formula & symmetry & case & functional & remark & log10 of the vacancy-to-host-atom ratio at which half of the iodine is trapped at 100 °C & log10 of the vacancy-to-host-atom ratio at which half of the iodine is trapped at 400 °C & log10 of the vacancy-to-host-atom ratio at which half of the iodine is trapped at 800 °C \\
\hline
cubic RhAl & No. 221 & V_Al–I complex & DFT (r2SCAN) & not checked against measurements; the small cell strains the interstitial, raising its energy & -99.8 & -55.3 & -34.6 \\
cubic OsAl & No. 221 & V_Os–I complex & DFT (r2SCAN) & not checked against measurements; the lowest interstitial has a host atom off its site, which may take a high barrier to reach; the small cell strains the interstitial, raising its energy & -100.6 & -55.7 & -34.9 \\